{"compound": "m-zirconium(IV) oxide", "system": "substitutional Os impurity at the Zr site (Os_Zr), charge +1, spin 3/2, about C1 symmetry, nucleus: O with 1 Os at 1.94 Å and 2 Zr at 2.23 to 2.25 Å, 1.94 Å from the atom with the most spin", "method": "HSE06", "isotropic ¹⁷O hyperfine coupling a [MHz]": -3.88, "axial ¹⁷O hyperfine coupling b (A∥ = a + 2b) [MHz]": 5.35, "quadrupole coupling eQVzz/h of ¹⁷O [MHz]": -4.99, "field-gradient asymmetry η": 0.16, "net spin on the atom (in its Voronoi cell) [electrons]": 0.183, "net s spin on the atom (in its PAW sphere) [electrons]": 0.002}
{"compound": "α-cristobalite SiO2(101) with 4.9 single silanols per nm²", "system": "band of the bend of NH bonded to Hf and N (the lower in wavenumber of 2 such; one mode per cell) at the reacting site after the step O-HfCl3* + Me2NNH2 → O-HfCl2(NHNMe2)* + HCl (earlier: HfCl4 binds at O-H and loses Cl as HCl), 1.6 nm² cell", "method": "r2SCAN+rVV10", "remark": "such values missed their lab check in r2SCAN+rVV10; the product may have lower forms; less sure, as it couples to atoms that were held", "harmonic wavenumber [cm-1]": 346, "harmonic wavenumber with D in place of H [cm-1]": 253}
{"compound": "hydrogen interstitial (H_i) in a-In-Ga-Zn-O with In:Ga:Zn = 2:1:2", "system": "3-site mean, nearest metal neighbours of the hydroxyl O: 1 In, 2 Zn", "method": "HSE06", "remark": "a learned potential made the glass; not checked against measurements", "lowest single-hop barrier (charge +1, the proton moves to another O) [eV]": 0.89}
{"compound": "amorphous In-Ga mixed oxide with a molar In-to-Ga ratio of 2:1", "system": "In atom (with a share of the trapped electrons; neighbours O at 2.10, 2.13, 2.17 and 2.24 Å; nearest metal In at 2.99 Å; 2.02 Å from the defect) at an O vacancy (charge 0; the missing O was bonded to 3 In; nearest metals In at 1.7 Å, In at 2.0 Å, In at 2.2 Å, In at 3.2 Å and In at 3.3 Å)", "method": "LAK on r2SCAN geometries", "remark": "such values missed their lab check, which had only other elements; a learned potential made the glass; the sign means little, as η is near 1", "quadrupole coupling C_Q of ¹¹⁵In [MHz]": -106, "field-gradient asymmetry η": 0.92}
{"compound": "In on Si's site near the interface of pseudomorphic Si0.75Ge0.25 on Si(001)", "system": "2.0 Å into Si from interface 1, 4-fold Si-coordinated site", "method": "HSE06", "remark": "one site in one model", "net spin moment (charge state 0) [μB]": 1, "length of the In atom's shortest bond, to Si (charge state 0) [Å]": 2.514, "intrinsic atomic orbital (IAO) charge of the In atom (charge state 0) [e]": -0.06, "largest Hirshfeld spin of one atom, on Si (charge state 0) [μB]": 0.10}
{"compound": "elementary step HCOOH* → COOH* + H* over Mo(321) in the presence of 1.2 adsorbed PhEt molecules per nm²", "system": "1.67 nm² cell, PhEt: ethylbenzene", "method": "harmonic transition-state theory on r2SCAN+rVV10//rev-vdW-DF2", "remark": "the same calculation in rev-vdW-DF2 missed its lab check on clean surfaces' barriers", "log10 of the forward rate constant in s⁻¹ (200 °C)": 9.8, "log10 of the forward rate constant in s⁻¹ (300 °C)": 10.3, "log10 of the forward rate constant in s⁻¹ (400 °C)": 10.7, "log10 of the backward rate constant in s⁻¹ (300 °C, per site at unit coverages)": 3.2}
{"compound": "AlN (aluminium nitride)", "space_group": "P6₃mc, hexagonal", "system": "PKA on the Al sublattice, wurtzite (B4), 4-fold coordinated by N, 192-atom box at 0 K, initial momentum tilted about 3° from [0001] and 3° from the bond vector toward a neighbor, with the N atom 1.9 Å ahead lying 0.1 Å off the recoil axis, one simulation with 106 eV transferred to the struck atom", "method": "r2SCAN molecular dynamics", "potential energy over the perfect crystal's (at 35.84 fs) [eV]": 54.12, "potential energy over the perfect crystal's (at 53.49 fs) [eV]": 68.45, "potential energy over the perfect crystal's (at 81.05 fs) [eV]": 66.66, "potential energy over the perfect crystal's (at 120.6 fs) [eV]": 51.10, "potential energy over the perfect crystal's (at 181.21 fs) [eV]": 48.72, "potential energy over the perfect crystal's (at 270.32 fs) [eV]": 42.77}
{"compound": "an adlayer of AlCl on Al-terminated Ni2Al3(10-11)", "system": "1.21 nm² cell", "method": "optB88-vdW//rev-vdW-DF2", "remark": "not checked against measurements; at best metastable in rev-vdW-DF2", "mean adsorption energy per adsorbate (negative if bound) (10.8 per nm²) [eV]": -1.72}
{"compound": "amorphous Ga-Zn mixed oxide with a molar Ga-to-Zn ratio of 5:1", "system": "Ga atom (bonded to 4 O at 1.85 to 1.91 Å), pristine structure from quench run 6", "method": "r2SCAN", "remark": "such values missed their lab check; a learned potential made the glass", "quadrupole coupling C_Q of ⁷¹Ga [MHz]": -17.7, "field-gradient asymmetry η": 0.30}
{"compound": "a-InGaZnO (In:Ga:Zn = 1:4:1)", "system": "12 O atoms (those within 4 Å of the defect) at interstitial H (charge -1; as H on metal; nearest metals Ga at 1.7 Å, Zn at 1.9 Å, Zn at 2.6 Å, Ga at 3.1 Å and Ga at 3.3 Å)", "method": "r2SCAN", "remark": "not checked against measurements; a learned potential made the glass; usually not the lowest form at this charge; without the cell's charged background, about 0.2 eV higher per unit of positive charge", "mean initial-state O 1s binding-energy shift (relative to the same atoms without the defect) [eV]": -0.08}
{"compound": "intermediate species in the vapor-phase ligand exchange of BBr₃ with Al(CH₃)₂Cl producing BBr₂Cl and Al(CH₃)₂Br", "system": "2S+1 = 1, both reactant-side and product-side bonds present", "method": "ωB97X-D3(BJ)", "entropy at 298 K and 1 bar relative to the separated reactants [J/(mol K)]": -171.5, "total Hirshfeld charge on the first reactant's atoms [e]": -0.13}
{"compound": "hydroxylated monoclinic HfO2(-111), with 2.3 terminal OH, 2.3 bridging OH and 2.3 H2O per nm²", "system": "reaction O-H* + MoO2Cl2 → O-MoO2Cl* + HCl (first ligand exchange), 1.31 nm² cell", "method": "r2SCAN+rVV10", "remark": "includes a rearrangement of the surface; other bonds change too", "zero-point correction to the adsorption energy before reaction [eV]": 0.03}
{"compound": "RuAl (ruthenium monoaluminide)", "space_group": "Pm3̄m, cubic", "system": "randomly distributed Ag_Ru substitutional defects, concentration 6% on the ruthenium sublattice, 2.8 per 100 sites overall", "method": "PBEsol", "root-mean-square displacement of the atoms from their lattice sites [Å]": 0.06, "largest principal strain against the perfect crystal at equal volume (in any cell, uncertain by up to 2 points) [%]": 0.2}
{"compound": "wurtzite beryllium monoxide", "space_group": "P6₃mc, hexagonal", "system": "Ar at an interstitial site (Arᵢ)", "method": "r2SCAN", "remark": "the guest may have taken a host atom's site; may be far off, from a poor partition", "Bader charge of the Ar atom (defect charge +2) [e]": -0.08}
{"compound": "a single Bi adatom at a close-packed step of Nb(110)", "method": "PBEsol", "remark": "the same calculation in r2SCAN+rVV10 missed its lab check on metal adatoms", "adsorption energy at the step's foot, from the free atom (negative if bound) [eV]": -5.132}
{"compound": "GaN with SiO₂ films on its polar faces", "system": "O atom (bonded to 1 Si at 1.59 Å and 1 Ga at 1.78 Å with an angle of 123°; 2.8 Å from the defect's centre; 1.5 Å into the amorphous SiO2 from the interface at the N face (000-1) of GaN) at an N dangling bond (backed by three Ga) with S in place of the N (charge 0; 0.4 Å into the GaN from the interface at the N face (000-1) of GaN) in a stack", "method": "HSE06 ΔSCF", "remark": "atoms' shifts narrowly missed their lab check; one small model of the interface", "core-level O 1s binding-energy shift (relative to the mean line inside the amorphous SiO2 without the defect) [eV]": -1.48}